Calculated properties

bare amorphous Al2O3, one impact of a neutral 25 eV Ar atom, incident along the normal, aimed at a point 0.1 Å from the highest Al atom, on a line that passes 0.10 Å from Al 0.5 Å below the top and 1.69 Å from O at the top, slab at 0 K, depths below the host's highest atom, negative above it by r²SCAN molecular dynamics (remark: one trajectory, not a mean; a learned potential made the glass) → gain in potential energy (at 1.2 fs) -0.03 eV, gain in potential energy (at 7.1 fs) -0.03 eV, gain in potential energy (at 13 fs) 0.23 eV, gain in potential energy (at 19 fs) 2.48 eV, gain in potential energy (at 25.9 fs) 13.21 eV, gain in potential energy (at 27.4 fs) 12.17 eV
clean Ge(100)-p(2×2) (buckled dimers) + 4.7 HF/nm², recoil ejection of H from the surface, kick along the outward normal to the H atom, which has 1 H-Ge bond to the surface and lies 0.16 Å below the highest atom, 1.28 nm² cell at 0 K, one trajectory after a recoil of 3.387 eV by r²SCAN molecular dynamics → gain in potential energy (at 2.25 fs) 1.15 eV, gain in potential energy (at 5.37 fs) 2.47 eV, gain in potential energy (at 10.31 fs) 2.99 eV, gain in potential energy (at 16.32 fs) 3.16 eV
pristine Si(100) in the p(2×2) asymmetric-dimer structure, one impact of a neutral 50 eV Ar atom, incident at 55° from the normal, on a line that passes 0.80 Å from Si at the top and 1.31 Å from Si 1.4 Å below the top, slab at 0 K, depths below the host's highest atom, negative above it by r²SCAN molecular dynamics (remark: one trajectory, not a mean) → gain in potential energy (at 490.4 fs) 9.38 eV
initially bare W(110), then modified (added H: 1.2 per nm²), recoil ejection of W from the surface, kick along the outward normal to the W atom, which has 10 W-W and 1 W-H bonds to the surface and lies 1.10 Å below the highest atom, 0.85 nm² cell at 0 K, one trajectory after a recoil of 11.1 eV by r²SCAN molecular dynamics → gain in potential energy (at 16.19 fs) 1.19 eV, gain in potential energy (at 31.59 fs) 2.70 eV, gain in potential energy (at 49.19 fs) 4.31 eV, gain in potential energy (at 71.19 fs) 6.21 eV, gain in potential energy (at 95.39 fs) 7.68 eV, gain in potential energy (at 125.19 fs) 8.88 eV
(100)-oriented aluminum with 12.6 × 10¹⁴ fluorine atoms/cm² added to its bare surface, recoil ejection of AlF from the surface, kick along the outward normal to the group AlF as a whole with ligands that it shared with its neighbours, which has 5 Al-F, 2 Al-Al and 1 F-Al bonds to the surface and whose Al lies 1.16 Å below the highest atom, 1.27 nm² cell at 0 K, one trajectory after a recoil of 13.35 eV by r²SCAN molecular dynamics → gain in potential energy (at 7.27 fs) 2.22 eV, gain in potential energy (at 15.98 fs) 3.10 eV, gain in potential energy (at 24.77 fs) 3.71 eV, gain in potential energy (at 36.08 fs) 5.65 eV, gain in potential energy (at 47.72 fs) 6.64 eV, gain in potential energy (at 59.19 fs) 5.83 eV
(111)-oriented copper with 6.1 × 10¹⁴ fluorine atoms/cm² added to its bare surface, recoil ejection of CuF from the surface, kick along the outward normal to the group CuF as a whole with ligands that it shared with its neighbours, which has 9 Cu-Cu and 2 F-Cu bonds to the surface and whose Cu lies 1.44 Å below the highest atom, 0.66 nm² cell at 0 K, one trajectory after a recoil of 5.356 eV by r²SCAN molecular dynamics (remark: may be off, as the trajectory didn't conserve energy well) → gain in potential energy (at 145.53 fs) 3.92 eV, gain in potential energy (at 181.49 fs) 4.29 eV, gain in potential energy (at 217.45 fs) 4.53 eV
(001) face of monoclinic HfO₂, reconstructed while bare and then modified by replacing O with 2 F at 2.8 per nm², recoil ejection of HfF2 from the surface, kick along the outward normal to the group HfF2 as a whole with ligands that it shared with its neighbours, which has 4 Hf-O and 2 F-Hf bonds to the surface and whose Hf lies 1.21 Å below the highest atom, 1.06 nm² cell at 0 K, one trajectory after a recoil of 21.6 eV by r²SCAN molecular dynamics → gain in potential energy (at 13.4 fs) 2.18 eV, gain in potential energy (at 24.27 fs) 4.18 eV, gain in potential energy (at 38.31 fs) 6.58 eV, gain in potential energy (at 55.64 fs) 9.03 eV, gain in potential energy (at 73.23 fs) 10.60 eV, gain in potential energy (at 92.89 fs) 11.68 eV
amorphous InGaZnO₄ slab, bare before O was replaced by 2 F at 0.9 per nm², recoil ejection of InF from the surface, kick along the outward normal to the group InF as a whole with ligands that it shared with its neighbours, which has 3 In-O and 1 F-Ga bonds to the surface and whose In lies 1.10 Å below the highest atom, 1.16 nm² cell at 0 K, one trajectory after a recoil of 13.1 eV by r²SCAN molecular dynamics (remark: a learned potential made the glass) → gain in potential energy (at 13.51 fs) 1.33 eV, gain in potential energy (at 24.61 fs) 2.78 eV, gain in potential energy (at 39.52 fs) 4.97 eV, gain in potential energy (at 55.83 fs) 6.52 eV, gain in potential energy (at 78.43 fs) 7.62 eV, gain in potential energy (at 102.43 fs) 8.69 eV
β-Si₃N₄(0001) with 6.0 NH₂ and 6.0 NH per nm², following addition of 2.7 HCl per nm², one impact of a neutral 25 eV Ar atom, incident along the normal, aimed at a point 0.1 Å from the highest Si atom, on a line that passes 1.66 Å from H 4.3 Å above the top and 1.73 Å from N 3.3 Å above the top, slab at 0 K, depths below the host's highest atom, negative above it by r²SCAN molecular dynamics (remark: the total energy wasn't well conserved; one trajectory, not a mean) → gain in potential energy (at 335.2 fs) 7.01 eV, gain in potential energy (at 376 fs) 5.69 eV
α-cristobalite SiO₂(101) with 4.9 nm⁻² of single (non-geminal) silanols and 1.2 nm⁻² of added HCl, recoil ejection of H2O from the surface, kick along the outward normal to the group H2O as a whole, which has 1 O-Si bond to the surface and whose O lies 1.40 Å below the highest atom, 1.63 nm² cell at 0 K, one trajectory after a recoil of 7.274 eV by r²SCAN molecular dynamics (remark: may be off, as the trajectory didn't conserve energy well) → gain in potential energy (at 6.38 fs) 2.01 eV, gain in potential energy (at 13.99 fs) 3.73 eV, gain in potential energy (at 24.44 fs) 4.35 eV, gain in potential energy (at 39.95 fs) 4.86 eV, gain in potential energy (at 56.24 fs) 5.21 eV, gain in potential energy (at 76.67 fs) 5.71 eV
1L-WS₂, one impact of a neutral 15 eV Ar atom, incident along the normal, aimed at a point 0.1 Å from the middle of the widest gap between the top atoms, on a line that passes 1.73 Å from S at the top and 1.87 Å from S at the top, slab at 0 K, depths below the host's highest atom, negative above it by r²SCAN molecular dynamics (remark: one trajectory, not a mean) → gain in potential energy (at 72.1 fs) 8.36 eV, gain in potential energy (at 86 fs) 5.75 eV, gain in potential energy (at 96.9 fs) 4.07 eV, gain in potential energy (at 107.2 fs) 4.24 eV, gain in potential energy (at 151.4 fs) 3.07 eV